When LuScPd in Pnma, No. 62 is calculated with r2SCAN, the Bader charge of Pd is -2.75 e.